DFT results

DFT (PBEsol) gives Cd4HgSeTe4 (I-4m2) a lowest ω_opt(Γ) (< 0 if imaginary) of 22.40 cm-1.
DFT (PBEsol) predicts that KLiSe (P4/nmm) has a lowest ω_opt(Γ) (< 0 if imaginary) of 91.70 cm-1, an orientation-averaged phonon thermal conductivity at 300 K of 3.633 W/(m·K), a phonon thermal conductivity perpendicular to the c-axis at 300 K of 4.359 W/(m·K), a lattice thermal conductivity κL along c at 300 K of 2.182 W/(m·K) and an isotopically pure lattice thermal conductivity κ_pure at 300 K, averaged over x, y and z of 3.844 W/(m·K).
vdW-DF-cx gives Sr2ZnSi3 (Cm) (on the lattice of Sr2ZnAl3) (remark: doubtful: a control may not isolate what it is meant to, or may not be quite as described) a DOS near EF (about ±0.2 eV) of 0.445 states/eV per atom.
In the lab, unstrained CrCo2Al (Fm-3m) shows a saturation moment per atom of 0.388 μB (ground state). PBEsol+SOC predicts that CrCo2Al (Fm-3m) (+1% biaxial strain in the (001) plane) has a net magnetization of 0.7 μB/atom.
DFT (PBEsol) predicts that Nb2AsP (#160) has a lowest ω_opt(Γ) (< 0 if imaginary) of 158.4 cm-1.
DFT (PBEsol) gives MgLaCuZn (#216) a lowest ω_opt(Γ) (< 0 if imaginary) of 85.51 cm-1, an EPC constant λ of 0.388 and a 300 K electron mean free path of 5.965 nm.
PBEsol+DMFT gives Mn2CoSn (#216) (-2% (111) biaxial strain) a maximum PM-phase persistent d-shell moment of 3.502 μB and a maximum instantaneous local moment of a d shell of 3.664 μB.
HSE06 hybrid DFT gives NaCdIrH6 (#216) (pressurized to 7.5 GPa) a calculated minimum direct energy gap of 5.218 eV.
PET-OMat-S (machine-learned potential) gives HfPbGe2O8 (#10) (remark: without LO-TO splitting) a highest phonon wavenumber at q = 0 (without LO–TO splitting) of 756 cm-1.
PET-MAD-S 1.6 (machine-learned potential) gives Mg5ZnO6 (#123) an orientation-averaged phonon thermal conductivity at 300 K of 19.81 W/(m·K), a phonon thermal conductivity perpendicular to the c-axis at 300 K of 22.04 W/(m·K), a lattice thermal conductivity κL along c at 300 K of 15.34 W/(m·K) and an isotopically pure lattice thermal conductivity κ_pure at 300 K, averaged over x, y and z of 20.93 W/(m·K).
RS-DDH predicts that ScGaN2 (#10) has a calculated minimum direct energy gap of 2.278 eV.
PET-OMat-S (machine-learned potential) predicts that FeNi4 (#71) (+3% biaxial strain in (100), no Poisson relaxation) (remark: without LO-TO splitting) has a highest phonon wavenumber at q = 0 (without LO–TO splitting) of 233 cm-1.
HSE06 hybrid DFT gives Li2InAlSe2S2 (#5) a frequency of the highest optical mode at Γ in the computed cell of 445.4 cm-1 and an enthalpy of mixing ΔH_mix from the I-42m end members Li2InAlSe4 and Li2InAlS4 of 2.671 meV atom⁻¹.
HSE06 hybrid DFT gives HfRh2Zn (I4/mmm) (on the lattice of TaRh2Zn) a calculated VBM–CBM gap of 0.0 eV.
DFT-LDA predicts that Zn2WO4 (#15) has a calculated VBM–CBM gap of 0.9 eV.
SevenNet-l3i5+D3(BJ) (machine-learned potential) predicts that In6NP4As (#146) (+2% biaxial strain in (0001), no Poisson relaxation) has a strain energy Es of 7.935 meV atom⁻¹ and an average of the two in-plane principal stresses (tension taken as positive) of 2.582 GPa.